Calculated properties

PBE0-D3(BJ)//ωB97X-D3(BJ) predicts that the gas-phase oxidative addition Rh(EtCp)(CO) + SiH2Cl2 → Rh(SiH2Cl)(EtCp)Cl(CO) (remark: the same calculation in ωB97M-V missed its lab check on transition metals' reaction enthalpies) has a ΔH_rxn at 298 K of -157.4 kJ mol⁻¹. ωB97M-V//ωB97X-D3(BJ) predicts that the gas-phase addition pathway from RuOF4 + H2S to Ru(OH)(SH)F4 (remark: not checked against measurements; spin-contaminated) has a ΔH_rxn at 298 K of -40.3 kJ mol⁻¹, a ΔrG(100 °C, 1 bar) of -1.5 kJ mol⁻¹, a ΔrG(200 °C, 1 bar) of 8.9 kJ mol⁻¹, a ΔrG(300 °C, 1 bar) of 19.1 kJ mol⁻¹ and a ΔrG(400 °C, 1 bar) of 29.0 kJ mol⁻¹.